DFT results

Rb₂Cs₂OCl₂ (No. 139); r2SCAN meta-GGA; crystallographic density D_x 3.40 g/cm3; E_hull (compound itself excluded from the hull) 17 meV/atom; cohesive energy E_c 2.93 eV per atom